According to HSE06 + Boltzmann transport with a constant mean free path, π-phase Mg3FeAl9Si5 (r²SCAN geometry) (remark: the same calculation in r2SCAN missed its lab check) has a nH(295 K) from the magnitude of the mean Hall coefficient of 2.29 ×10²² cm⁻³ and a Hall mobility per nm of mean free path at 295 K of 0.868 cm2/V·s.
At the HSE06 + Boltzmann transport with a constant mean free path level, Zr2PdSb3 (P-4m2) (r2SCAN structure) (remark: the same calculation in r2SCAN missed its lab check; so anisotropic that a polycrystal's value can lie far from the mean) shows a nH(295 K) from the magnitude of the mean Hall coefficient of 1.27 ×10²² cm⁻³ and a Hall mobility per nm of mean free path at 295 K of 2.41 cm2/V·s.
According to r2SCAN+SOC + Boltzmann transport with a constant mean free path, CaIrSn2 intermetallic (Cmcm) (r2SCAN-relaxed structure, a < c < b) (remark: the same calculation in r2SCAN missed its lab check) has a nH(295 K) from the magnitude of the mean Hall coefficient of 1.73 ×10²² cm⁻³ and a Hall mobility per nm of mean free path at 295 K of 1.72 cm2/V·s.
According to HSE06 + Boltzmann transport with a constant mean free path, LaCo2B2 (lanthanum cobalt boride) (I4/mmm) (r²SCAN geometry) (remark: the same calculation in r2SCAN missed its lab check) has a nH(295 K) from the magnitude of the mean Hall coefficient of 2.46 ×10²² cm⁻³ and a Hall mobility per nm of mean free path at 295 K of 1.60 cm2/V·s.
According to HSE06 + Boltzmann transport with a constant mean free path, sudburyite (PdSb) (P63/mmc) (r²SCAN geometry) (remark: the same calculation in r2SCAN missed its lab check) has a nH(295 K) from the magnitude of the mean Hall coefficient of 6.54 ×10²² cm⁻³ and a Hall mobility per nm of mean free path at 295 K of 0.928 cm2/V·s.
At the HSE06 + Boltzmann transport with a constant mean free path level, K6ZnBi5 intermetallic (Pmmn) (r2SCAN-relaxed structure, a < c < b) (remark: the same calculation in r2SCAN missed its lab check; without dispersion, so weakly bound layers or chains may lie too far apart; its Fermi surface is small, so slight doping could change this greatly; the mean Hall coefficient's sign depends on the scattering that is assumed; so anisotropic that a polycrystal's value can lie far from the mean; numerically unsure, as it hardly conducts in one direction) shows a nH(295 K) from the magnitude of the mean Hall coefficient of 0.139 ×10²² cm⁻³.
At the r2SCAN+SOC + Boltzmann transport with a constant mean free path level, Ti2PbC MAX phase (r²SCAN geometry) (remark: the same calculation in r2SCAN missed its lab check; so anisotropic that a polycrystal's value can lie far from the mean) shows a nH(295 K) from the magnitude of the mean Hall coefficient of 1.65 ×10²² cm⁻³ and a Hall mobility per nm of mean free path at 295 K of 2.81 cm2/V·s.
According to r2SCAN+SOC + Boltzmann transport with a constant mean free path, Cs2Cu5Se4 (Cmcm) (r2SCAN structure, axes a < c < b) (remark: the same calculation in r2SCAN missed its lab check; so anisotropic that a polycrystal's value can lie far from the mean; numerically unsure, as it hardly conducts in one direction) has a nH(295 K) from the magnitude of the mean Hall coefficient of 0.104 ×10²² cm⁻³.